First-principles data

We ran DFT-PBEsol on monoclinic CSi₇ (Cm, No. 8) and found that its crystallographic density Dx is 2.507 g cm⁻³, its avg. NN distance rNN is 2.137 Å, its lattice parameter a is 13.61 Å, its unit-cell parameter b is 3.629 Å, its cell parameter along the c axis is 6.304 Å and its β angle of the conventional unit cell is 117.4 degrees.
When rhombohedral ordered InGa₀.₅Al₀.₅S₃ (R3, No. 146) is calculated with DFT-PBEsol, the crystallographic density Dx is 4.376 g cm⁻³, the avg. NN distance rNN is 2.444 Å, the lattice parameter a is 6.340 Å, the cell parameter along the c axis is 16.97 Å and the avg. 1NN shell distance (S site) is 2.480 Å.
When rhombohedral GeSc₂Te₄ (R3̄m, No. 166) is calculated with rVV10, the crystallographic density Dx is 5.302 g cm⁻³, the avg. NN distance rNN is 2.933 Å, the lattice parameter a is 4.209 Å, the cell parameter along the c axis is 41.21 Å and the average distance from the Sc site to its 6 nearest neighbors is 2.981 Å.
We ran DFT-r2SCAN on tetragonal AuCs₂I₆Y (P4/mmm, No. 123) and found that its crystallographic density Dx is 4.754 g cm⁻³, its avg. NN distance rNN is 3.171 Å, its lattice parameter a is 5.942 Å, its cell parameter along the c axis is 12.99 Å and its average distance from the Y site to its 6 nearest neighbors is 2.975 Å.
We ran DFT-PBE on GaAlNSb (R3m) and found that its crystallographic density Dx is 4.908 g cm⁻³, its avg. NN distance rNN is 2.137 Å, its lattice parameter a is 3.715 Å, its cell parameter along the c axis is 19.74 Å and its average distance from the Sb site to its 4 nearest neighbors is 2.648 Å.
We ran DFT-PBEsol on ZrAu2 (I4/mmm) and found that its crystallographic density Dx is 14.72 g cm⁻³, its avg. NN distance rNN is 2.883 Å, its lattice parameter a is 3.540 Å, its cell parameter along the c axis is 8.732 Å and its average distance from the Zr site to its 10 nearest neighbors is 2.902 Å. In the lab, it shows a = 3.544, c = 8.732 Å (MoSi2 type).
We ran DFT-PBEsol on rocksalt CaSe (Fm3̄m, No. 225) and found that its crystallographic density Dx is 3.898 g cm⁻³, its avg. NN distance rNN is 2.938 Å, its lattice parameter a is 5.876 Å and its average distance from the Ca site to its 6 nearest neighbors is 2.938 Å. In experiments on it, the density is 3.8 g/cm³ and a = 5.91 Å (host lattice for dilute Eu2+ doping).
When tetragonal Hf₂LaNaO₆ (I4̄2m, No. 121) is calculated with DFT-PBE, the crystallographic density Dx is 7.501 g cm⁻³, the avg. NN distance rNN is 2.183 Å, the lattice parameter a is 5.716 Å, the cell parameter along the c axis is 8.331 Å and the average distance from the Hf site to its 6 nearest neighbors is 2.089 Å.
We ran DFT-PBEsol on tetragonal CaCdO₂ (P4/mmm, No. 123) and found that its crystallographic density Dx is 5.767 g cm⁻³, its avg. NN distance rNN is 2.364 Å, its lattice parameter a is 3.352 Å, its cell parameter along the c axis is 4.728 Å and its average distance from the Cd site to its 5 nearest neighbors is 2.368 Å.
When LiBiSe3 (R-3c) is calculated with DFT-r2SCAN, the crystallographic density Dx is 5.892 g cm⁻³, the avg. NN distance rNN is 2.542 Å, the lattice parameter a is 7.674 Å, the cell parameter along the c axis is 15.01 Å and the average distance from the Bi site to its 6 nearest neighbors is 2.896 Å.
When hexagonal GaSn (P6₃/mmc, No. 194) is calculated with DFT-PBE, the crystallographic density Dx is 6.250 g cm⁻³, the avg. NN distance rNN is 2.945 Å, the lattice parameter a is 4.389 Å, the cell parameter along the c axis is 6.002 Å and the shortest distance between tin and a neighbouring atom is 2.945 Å.
We ran DFT-PBE on cubic MgO (F4̄3m, No. 216) and found that its crystallographic density Dx is 2.728 g cm⁻³, its avg. NN distance rNN is 1.997 Å, its lattice parameter a is 4.613 Å and its average distance from the Mg site to its 4 nearest neighbors is 1.997 Å. Experimentally, MgO (periclase, Fm-3m) has a density of 3.6 g/cm³ (298 K).
We ran PBE+D3(BJ) on trigonal BiS₂Sb (P3m1, No. 156) and found that its crystallographic density Dx is 6.284 g cm⁻³, its avg. NN distance rNN is 2.779 Å, its lattice parameter a is 3.984 Å, its cell parameter along the c axis is 22.77 Å and its avg. 1NN shell distance (S site) is 2.828 Å.
When tetragonal Co₂MoNb (P4mm, No. 99) is calculated with DFT-PBEsol, the crystallographic density Dx is 9.593 g cm⁻³, the avg. NN distance rNN is 2.490 Å, the lattice parameter a is 3.088 Å, the cell parameter along the c axis is 5.569 Å and the avg. 1NN shell distance (Co site) is 2.662 Å.
When tetragonal Al₃Cu₂Ir (P4/mmm, No. 123) is calculated with DFT-PBEsol, the crystallographic density Dx is 8.464 g cm⁻³, the avg. NN distance rNN is 2.566 Å, the lattice parameter a is 3.006 Å, the cell parameter along the c axis is 8.690 Å and the average distance from the Ir site to its 8 nearest neighbors is 2.589 Å.
We ran DFT-PBE on tetragonal Al₃Ni₅Zn₂ (P4/mmm, No. 123) and found that its crystallographic density Dx is 6.918 g cm⁻³, its avg. NN distance rNN is 2.494 Å, its lattice parameter a is 2.865 Å, its cell parameter along the c axis is 14.78 Å and its average distance from the Zn site to its 8 nearest neighbors is 2.527 Å.